MnRhTe(110) surface (F4̄3m), slab thickness = 10.7 Å | HSEsol (remark: doubtful: it includes the strain energy of another functional's geometry) | E_surf 1.09 J/m2